Computed values

1. Ti2ScN in R3m: DFT-r2SCAN crystal density 4.238 g cm⁻³, ⟨dNN⟩ 2.345 Å, cell length a 3.071 Å, c 22.27 Å, average nearest-neighbor distance at the 12-coordinate Sc site 3.100 Å
2. Ni2CoPb in F-43m: DFT-PBEsol crystal density 12.11 g cm⁻³, ⟨dNN⟩ 2.575 Å, cell length a 5.948 Å, average nearest-neighbor distance at the 8-coordinate Pb site 2.575 Å